Relaxed structures from a DFT study of interstitial Ta at the Frank partial of vacancy type in Si (Fd-3m)

They can include metastable forms and reference structures, such as a clean host or a free molecule. Learned potentials proposed many of the starting structures, and made any amorphous part.

The defect in the dipole's cell (Si616Ta, net moment 1 μB), relaxed in r2SCAN:
617
Lattice="21.269 -20.057 -2.2998 19.0102 20.057 1.6686 0 0 15.3992" pbc="T T T"
Si 36.227 -2.79 -0.563
Si 36.202 -0.393 -0.585
Si 31.847 -7.098 -0.518
Si 34.005 -6.054 -0.54
Si 33.989 -3.65 -0.533
Si 29.701 -10.627 -0.429
Si 25.232 -10.192 -0.376
Si 25.258 -7.84 -0.379
Si 20.737 -7.291 -0.353
Si 27.441 -6.872 -0.402
Si 20.737 -4.984 -0.362
Si 27.443 -4.519 -0.385
Si 22.94 -4.211 -0.377
Si 29.53 -3.359 -0.407
Si 22.832 -1.925 -0.382
Si 18.621 -1.138 -0.397
Si 24.962 -1.116 -0.38
Si 18.406 -17.281 -0.298
Si 20.683 -16.531 -0.314
Si 20.718 -14.181 -0.315
Si 22.974 -13.398 -0.339
Si 16.181 -13.298 -0.269
Si 23.005 -11.049 -0.349
Si 16.195 -10.94 -0.272
Si 18.476 -10.329 -0.311
Si 18.497 -8.012 -0.328
Si 14.014 -6.871 -0.28
Si 14.034 -4.539 -0.323
Si 16.342 -4.167 -0.346
Si 11.751 -9.694 -0.173
Si 11.722 -7.309 -0.145
Si 7.344 -6.041 -0.067
Si 7.377 -3.628 -0.024
Si 9.65 -2.882 -0.033
Si 2.792 -0.383 0.072
Si 0.54 0.389 0.059
Si 7.3 0.434 0.15
Si 9.538 -0.352 0.256
Si 29.381 -1.095 0.37
Si 13.191 -1.367 1.27
Si 39.66 -0.381 1.338
Si 37.404 0.391 1.331
Si 30.743 -6.457 1.449
Si 32.859 -2.892 1.414
Si 15.471 -1.14 1.418
Si 32.937 -0.424 1.419
Si 30.761 0.487 1.406
Si 30.616 3.02 1.449
Si 32.888 3.705 1.44
Si 32.92 6.112 1.446
Si 26.378 -10.908 1.544
Si 28.566 -9.929 1.508
Si 28.6 -7.553 1.507
Si 24.112 -7.143 1.549
Si 30.745 -4.078 1.461
Si 26.298 -3.845 1.541
Si 19.664 -1.917 1.526
Si 27.737 0.19 1.521
Si 15.438 1.124 1.517
Si 28.539 7.389 1.503
Si 28.511 9.773 1.54
Si 21.836 -17.292 1.608
Si 24.097 -16.499 1.594
Si 17.308 -14.115 1.648
Si 24.12 -14.139 1.583
Si 19.584 -13.421 1.617
Si 26.352 -13.279 1.557
Si 19.612 -11.081 1.61
Si 21.865 -10.319 1.581
Si 21.887 -7.984 1.571
Si 15.103 -7.738 1.64
Si 17.395 -7.235 1.6
Si 17.421 -4.937 1.58
Si 24.116 -4.809 1.553
Si 19.644 -4.223 1.565
Si 12.961 -3.649 1.6
Si 26.076 -1.523 1.614
Si 21.821 -1.151 1.555
Si 21.696 1.151 1.58
Si 17.545 1.946 1.574
Si 23.835 1.922 1.569
Si 23.953 4.196 1.609
Si 26.249 4.625 1.566
Si 19.555 5.006 1.641
Si 26.249 6.952 1.583
Si 21.775 8.045 1.636
Si 24.066 10.993 1.617
Si 24.079 13.352 1.639
Si 12.824 -10.624 1.738
Si 15.102 -10.082 1.661
Si 17.357 4.223 1.666
Si 12.768 4.403 1.743
Si 19.539 7.312 1.667
Si 14.981 7.796 1.72
Si 15.009 10.157 1.736
Si 21.787 10.363 1.652
Si 17.235 11.039 1.7
Si 17.259 13.392 1.713
Si 19.514 14.186 1.685
Si 19.537 16.536 1.702
Si 21.812 17.292 1.686
Si 8.401 -6.976 1.842
Si 10.649 -6.355 1.805
Si 12.794 6.779 1.767
Si 10.554 10.561 1.789
Si 10.655 -3.939 1.85
Si 3.956 -3.547 1.933
Si 6.229 -2.798 1.918
Si 10.684 3.131 1.945
Si 6.224 6.039 1.927
Si 8.406 7.03 1.893
Si 6.177 -0.389 2.05
Si 3.936 0.403 2.006
Si 3.974 2.794 1.968
Si 6.213 3.648 1.954
Si 10.559 0.668 2.238
Si 29.438 -1.142 2.763
Si 12.61 -0.124 3.139
Si 34.027 -6.072 3.316
Si 34.032 -3.672 3.314
Si 36.263 -2.794 3.287
Si 36.336 -0.398 3.282
Si 34.125 0.41 3.287
Si 34.027 2.829 3.336
Si 36.291 3.575 3.31
Si 29.703 -10.632 3.432
Si 31.874 -7.131 3.376
Si 27.436 -6.891 3.434
Si 27.435 -4.545 3.445
Si 29.539 -3.441 3.38
Si 16.483 -1.897 3.358
Si 18.632 -1.137 3.441
Ta 29.281 1.28 3.435
Si 14.227 1.577 3.437
Si 29.662 4.062 3.417
Si 29.601 6.476 3.437
Si 31.864 7.045 3.387
Si 20.694 -16.528 3.541
Si 20.723 -14.179 3.538
Si 22.977 -13.399 3.513
Si 23.005 -11.051 3.503
Si 18.475 -10.334 3.54
Si 25.231 -10.198 3.473
Si 18.492 -8.017 3.524
Si 25.253 -7.849 3.467
Si 20.73 -7.3 3.501
Si 20.723 -4.995 3.494
Si 14.036 -4.536 3.526
Si 16.345 -4.163 3.504
Si 22.922 -4.229 3.485
Si 22.782 -1.948 3.511
Si 24.667 1.091 3.546
Si 18.568 1.162 3.492
Si 20.713 1.936 3.524
Si 27.318 3.732 3.475
Si 22.867 4.964 3.536
Si 25.164 7.794 3.523
Si 25.159 10.136 3.533
Si 27.43 10.698 3.478
Si 18.424 -17.278 3.562
Si 16.184 -13.303 3.581
Si 16.194 -10.944 3.579
Si 14.015 -6.869 3.57
Si 24.908 -1.161 3.565
Si 26.868 1.459 3.583
Si 13.971 3.858 3.641
Si 20.653 4.242 3.557
Si 16.159 4.814 3.604
Si 16.15 7.14 3.634
Si 22.88 7.265 3.551
Si 18.374 7.994 3.6
Si 18.388 10.326 3.617
Si 20.64 11.101 3.584
Si 20.664 13.44 3.602
Si 16.111 14.134 3.643
Si 22.94 14.149 3.573
Si 16.123 16.499 3.65
Si 18.383 17.298 3.63
Si 11.75 -9.693 3.68
Si 11.723 -7.307 3.705
Si 11.656 7.471 3.705
Si 11.691 9.858 3.713
Si 13.865 10.875 3.669
Si 13.887 13.254 3.675
Si 7.342 -6.038 3.783
Si 7.375 -3.625 3.826
Si 9.648 -2.881 3.818
Si 9.547 6.304 3.818
Si 2.79 -0.381 3.918
Si 0.539 0.389 3.905
Si 7.35 2.867 3.883
Si 9.537 3.877 3.865
Si 7.293 0.435 4.002
Si 9.533 -0.352 4.107
Si 13.201 -1.368 5.119
Si 32.902 -2.887 5.239
Si 33.02 -0.437 5.181
Si 39.696 -0.382 5.21
Si 30.805 0.322 5.176
Si 37.462 0.394 5.213
Si 30.726 -6.393 5.295
Si 30.749 -3.979 5.303
Si 15.484 -1.139 5.267
Si 30.646 2.955 5.341
Si 32.9 3.691 5.264
Si 32.924 6.103 5.298
Si 24.098 -16.498 5.449
Si 24.122 -14.137 5.436
Si 26.353 -13.274 5.41
Si 26.381 -10.901 5.395
Si 21.867 -10.317 5.432
Si 28.565 -9.912 5.361
Si 21.893 -7.982 5.422
Si 28.6 -7.528 5.356
Si 24.121 -7.138 5.398
Si 17.419 -4.938 5.432
Si 24.132 -4.803 5.401
Si 19.638 -4.224 5.42
Si 26.322 -3.839 5.378
Si 19.628 -1.919 5.386
Si 26.25 -1.507 5.434
Si 21.773 -1.15 5.424
Si 15.443 1.125 5.361
Si 17.553 1.945 5.416
Si 23.959 4.194 5.448
Si 26.266 4.575 5.444
Si 26.257 6.918 5.434
Si 28.536 7.405 5.377
Si 28.505 9.785 5.392
Si 21.837 -17.292 5.467
Si 17.306 -14.119 5.5
Si 19.583 -13.421 5.468
Si 19.612 -11.081 5.461
Si 15.104 -10.08 5.511
Si 15.104 -7.737 5.49
Si 17.394 -7.235 5.451
Si 12.963 -3.648 5.45
Si 21.712 1.152 5.464
Si 23.858 1.922 5.526
Si 17.357 4.222 5.514
Si 19.555 5.004 5.49
Si 19.538 7.312 5.515
Si 21.775 8.041 5.484
Si 21.786 10.362 5.5
Si 17.234 11.04 5.549
Si 24.064 10.996 5.465
Si 24.076 13.356 5.488
Si 19.514 14.188 5.533
Si 19.538 16.538 5.55
Si 21.812 17.293 5.534
Si 12.83 -10.623 5.586
Si 28.004 0.163 5.573
Si 12.766 4.407 5.593
Si 12.792 6.783 5.617
Si 14.979 7.798 5.57
Si 15.008 10.159 5.586
Si 17.259 13.393 5.562
Si 8.4 -6.971 5.693
Si 10.649 -6.353 5.654
Si 10.656 -3.937 5.7
Si 8.406 7.027 5.75
Si 10.566 10.539 5.666
Si 3.952 -3.545 5.785
Si 6.226 -2.798 5.77
Si 3.971 2.793 5.821
Si 10.683 3.132 5.795
Si 6.211 3.646 5.806
Si 6.223 6.037 5.781
Si 6.168 -0.388 5.903
Si 3.924 0.403 5.863
Si 10.56 0.668 6.086
Si 29.76 -0.778 6.966
Si 12.612 -0.123 6.984
Si 36.262 -2.793 7.136
Si 36.321 -0.397 7.13
Si 34.104 0.406 7.123
Si 31.859 -7.101 7.215
Si 34.023 -6.065 7.164
Si 34.032 -3.667 7.161
Si 29.602 -3.216 7.199
Si 16.478 -1.898 7.217
Si 34.019 2.825 7.181
Si 36.286 3.572 7.161
Si 29.611 4.044 7.229
Si 31.864 7.049 7.232
Si 29.704 -10.625 7.28
Si 25.24 -10.175 7.323
Si 25.276 -7.816 7.317
Si 20.733 -7.294 7.349
Si 27.464 -6.819 7.283
Si 20.734 -4.986 7.342
Si 27.498 -4.443 7.289
Si 22.936 -4.211 7.327
Si 22.829 -1.925 7.329
Si 18.626 -1.138 7.31
Si 24.958 -1.117 7.338
Si 18.552 1.161 7.344
Si 14.229 1.579 7.281
Si 29.616 6.448 7.271
Si 27.428 10.705 7.329
Si 18.407 -17.28 7.418
Si 20.684 -16.53 7.394
Si 20.72 -14.179 7.39
Si 22.977 -13.393 7.364
Si 16.17 -13.314 7.43
Si 16.189 -10.951 7.429
Si 23.011 -11.041 7.353
Si 18.471 -10.336 7.39
Si 18.493 -8.017 7.373
Si 14.015 -6.869 7.42
Si 14.035 -4.537 7.377
Si 16.343 -4.165 7.356
Si 24.932 1.149 7.421
Si 20.693 1.935 7.383
Si 27.319 3.684 7.364
Si 20.655 4.241 7.404
Si 22.873 4.96 7.383
Si 22.879 7.262 7.399
Si 25.162 7.792 7.361
Si 18.373 7.996 7.448
Si 25.158 10.137 7.375
Si 20.639 11.103 7.433
Si 22.937 14.151 7.423
Si 11.751 -9.693 7.526
Si 27.227 1.364 7.465
Si 13.97 3.86 7.49
Si 16.158 4.816 7.453
Si 16.149 7.143 7.484
Si 18.386 10.329 7.467
Si 13.87 10.87 7.525
Si 13.898 13.248 7.535
Si 20.661 13.442 7.452
Si 16.12 14.13 7.499
Si 16.137 16.494 7.507
Si 18.393 17.298 7.486
Si 11.723 -7.308 7.554
Si 7.342 -6.037 7.634
Si 11.661 7.461 7.565
Si 11.702 9.842 7.581
Si 7.375 -3.625 7.677
Si 9.648 -2.88 7.667
Si 7.35 2.866 7.734
Si 9.537 3.874 7.717
Si 9.549 6.3 7.672
Si 2.787 -0.382 7.787
Si 0.534 0.389 7.786
Si 7.294 0.434 7.852
Si 9.534 -0.351 7.955
Si 30.745 0.367 8.831
Si 13.19 -1.367 8.967
Si 32.953 -0.427 9.005
Si 30.712 -6.356 9.135
Si 30.734 -3.931 9.125
Si 32.891 -2.871 9.08
Si 15.47 -1.139 9.117
Si 39.645 -0.381 9.081
Si 37.382 0.391 9.096
Si 30.598 2.928 9.097
Si 32.865 3.666 9.111
Si 32.906 6.089 9.142
Si 26.382 -10.894 9.243
Si 28.564 -9.902 9.206
Si 28.602 -7.514 9.199
Si 24.116 -7.141 9.244
Si 24.126 -4.811 9.246
Si 26.313 -3.857 9.226
Si 19.672 -1.916 9.234
Si 15.433 1.125 9.21
Si 28.536 7.405 9.201
Si 28.508 9.781 9.234
Si 21.834 -17.292 9.316
Si 24.096 -16.496 9.298
Si 17.291 -14.128 9.35
Si 24.122 -14.134 9.285
Si 19.571 -13.428 9.318
Si 26.353 -13.269 9.258
Si 19.607 -11.087 9.31
Si 21.863 -10.32 9.28
Si 21.89 -7.986 9.27
Si 15.105 -7.737 9.339
Si 17.396 -7.233 9.3
Si 17.424 -4.936 9.281
Si 19.646 -4.222 9.269
Si 12.961 -3.648 9.299
Si 26.096 -1.557 9.31
Si 21.83 -1.151 9.27
Si 21.735 1.149 9.294
Si 17.54 1.948 9.264
Si 23.885 1.905 9.325
Si 23.945 4.184 9.303
Si 26.235 4.605 9.266
Si 19.557 5.007 9.336
Si 26.252 6.935 9.273
Si 21.774 8.044 9.33
Si 21.786 10.364 9.347
Si 24.064 10.996 9.31
Si 24.077 13.355 9.335
Si 12.828 -10.624 9.434
Si 15.102 -10.081 9.359
Si 17.358 4.225 9.362
Si 12.769 4.403 9.447
Si 19.538 7.314 9.363
Si 14.981 7.798 9.424
Si 15.01 10.159 9.444
Si 17.235 11.04 9.404
Si 17.26 13.394 9.421
Si 19.514 14.188 9.389
Si 19.536 16.538 9.41
Si 21.811 17.293 9.391
Si 8.401 -6.977 9.542
Si 10.649 -6.355 9.503
Si 10.655 -3.939 9.549
Si 27.698 0.169 9.514
Si 12.795 6.777 9.475
Si 10.56 10.559 9.511
Si 3.955 -3.547 9.636
Si 6.228 -2.799 9.621
Si 10.685 3.13 9.646
Si 6.225 6.04 9.632
Si 8.407 7.032 9.599
Si 3.935 0.403 9.716
Si 3.974 2.794 9.673
Si 6.213 3.649 9.658
Si 6.177 -0.389 9.755
Si 10.559 0.668 9.937
Si 29.65 -0.642 10.617
Si 12.609 -0.125 10.836
Si 34.002 -6.046 11.022
Si 33.992 -3.643 11.027
Si 29.561 -3.128 11.005
Si 36.228 -2.788 10.999
Si 36.184 -0.392 11.02
Si 33.893 0.397 11.039
Si 33.975 2.82 11.038
Si 36.257 3.561 11.012
Si 29.59 4.048 11.032
Si 29.7 -10.618 11.126
Si 31.836 -7.072 11.064
Si 27.467 -6.816 11.128
Si 27.505 -4.438 11.129
Si 16.48 -1.897 11.056
Si 18.628 -1.137 11.141
Si 14.226 1.575 11.133
Si 29.603 6.45 11.096
Si 31.853 7.046 11.077
Si 20.677 -16.53 11.241
Si 20.717 -14.179 11.237
Si 22.975 -13.392 11.211
Si 23.011 -11.04 11.201
Si 18.469 -10.338 11.239
Si 25.241 -10.172 11.17
Si 18.493 -8.018 11.223
Si 25.278 -7.812 11.162
Si 20.734 -7.296 11.199
Si 20.736 -4.989 11.192
Si 14.035 -4.537 11.225
Si 16.343 -4.164 11.203
Si 22.939 -4.216 11.181
Si 22.827 -1.931 11.218
Si 18.554 1.163 11.181
Si 20.695 1.937 11.206
Si 27.289 3.741 11.185
Si 22.863 4.969 11.229
Si 22.878 7.268 11.246
Si 25.16 7.803 11.205
Si 25.157 10.142 11.224
Si 27.431 10.697 11.177
Si 18.397 -17.281 11.262
Si 16.161 -13.315 11.279
Si 16.186 -10.952 11.278
Si 14.015 -6.869 11.268
Si 24.954 -1.122 11.275
Si 24.821 1.146 11.289
Si 13.975 3.856 11.341
Si 20.65 4.243 11.253
Si 16.162 4.814 11.303
Si 16.152 7.141 11.335
Si 18.375 7.994 11.299
Si 18.39 10.327 11.319
Si 20.642 11.1 11.284
Si 20.664 13.44 11.304
Si 22.94 14.148 11.273
Si 18.379 17.299 11.343
Si 11.751 -9.695 11.375
Si 11.723 -7.309 11.403
Si 27.079 1.451 11.361
Si 11.658 7.471 11.414
Si 11.693 9.859 11.429
Si 13.865 10.879 11.378
Si 13.884 13.259 11.391
Si 16.109 14.136 11.354
Si 16.119 16.502 11.368
Si 7.344 -6.042 11.484
Si 7.377 -3.628 11.527
Si 9.65 -2.882 11.517
Si 9.55 6.304 11.521
Si 2.789 -0.383 11.631
Si 0.535 0.388 11.627
Si 7.353 2.867 11.584
Si 9.539 3.876 11.566
Si 7.3 0.434 11.703
Si 9.538 -0.353 11.807
Si 30.286 0.508 12.641
Si 13.198 -1.368 12.818
Si 39.647 -0.382 12.909
Si 37.383 0.39 12.914
Si 30.543 2.988 12.924
Si 30.68 -6.326 12.985
Si 30.661 -3.88 12.972
Si 32.821 -2.86 12.956
Si 15.48 -1.141 12.965
Si 32.617 -0.422 12.95
Si 32.837 3.673 12.963
Si 32.893 6.092 12.993
Si 24.097 -16.497 13.144
Si 24.121 -14.135 13.132
Si 26.352 -13.27 13.105
Si 26.379 -10.896 13.091
Si 21.866 -10.317 13.129
Si 28.561 -9.903 13.054
Si 21.896 -7.981 13.119
Si 28.587 -7.516 13.052
Si 17.394 -7.235 13.149
Si 24.127 -7.136 13.095
Si 17.419 -4.939 13.129
Si 24.143 -4.802 13.097
Si 19.639 -4.225 13.116
Si 26.346 -3.85 13.077
Si 12.963 -3.649 13.15
Si 19.63 -1.92 13.081
Si 26.3 -1.527 13.149
Si 21.774 -1.148 13.114
Si 15.438 1.123 13.057
Si 21.672 1.152 13.145
Si 17.545 1.945 13.108
Si 26.232 4.631 13.112
Si 26.246 6.954 13.123
Si 28.54 7.389 13.052
Si 28.511 9.77 13.085
Si 21.835 -17.292 13.159
Si 17.291 -14.124 13.196
Si 19.573 -13.425 13.165
Si 19.609 -11.084 13.159
Si 15.102 -10.08 13.209
Si 15.103 -7.738 13.188
Si 23.8 1.933 13.171
Si 17.359 4.223 13.214
Si 23.938 4.204 13.152
Si 19.557 5.005 13.189
Si 19.54 7.312 13.214
Si 21.776 8.042 13.181
Si 21.788 10.362 13.199
Si 24.065 10.995 13.162
Si 24.078 13.354 13.187
Si 19.514 14.186 13.237
Si 21.811 17.291 13.239
Si 12.827 -10.623 13.285
Si 27.948 0.29 13.26
Si 12.771 4.401 13.293
Si 12.797 6.776 13.318
Si 14.982 7.797 13.272
Si 15.01 10.158 13.29
Si 17.236 11.04 13.252
Si 17.259 13.393 13.268
Si 19.535 16.537 13.258
Si 8.403 -6.98 13.392
Si 10.65 -6.355 13.353
Si 10.656 -3.939 13.399
Si 8.406 7.037 13.446
Si 10.55 10.578 13.359
Si 3.956 -3.549 13.484
Si 6.229 -2.8 13.469
Si 3.976 2.795 13.52
Si 10.687 3.13 13.494
Si 6.214 3.65 13.505
Si 6.225 6.042 13.479
Si 6.178 -0.39 13.602
Si 3.938 0.403 13.56
Si 10.564 0.667 13.786
Si 12.615 -0.123 14.685
Si 33.921 0.398 14.823
Si 16.474 -1.9 14.914
Si 33.963 2.823 14.884
Si 36.25 3.564 14.858
Si 29.599 4.032 14.925
Si 31.856 7.049 14.932
Si 18.532 1.16 15.04
Si 14.235 1.576 14.984
Si 27.295 3.771 15.033
Si 29.61 6.439 14.961
Si 27.433 10.692 15.027
Si 24.844 1.148 15.054
Si 27.102 1.484 15.068
Si 20.667 1.938 15.066
Si 20.651 4.244 15.108
Si 22.868 4.97 15.088
Si 22.877 7.269 15.102
Si 25.159 7.803 15.062
Si 18.376 7.992 15.149
Si 25.158 10.142 15.078
Si 20.642 11.1 15.134
Si 22.941 14.146 15.123
Si 13.973 3.856 15.191
Si 16.16 4.812 15.153
Si 16.152 7.139 15.184
Si 18.39 10.325 15.167
Si 13.865 10.878 15.222
Si 13.884 13.259 15.231
Si 20.664 13.439 15.152
Si 16.109 14.135 15.198
Si 16.115 16.5 15.211
Si 18.377 17.297 15.187
Si 11.659 7.466 15.255
Si 11.696 9.851 15.263
Si 7.353 2.866 15.431
Si 9.539 3.876 15.413
Si 9.55 6.302 15.366
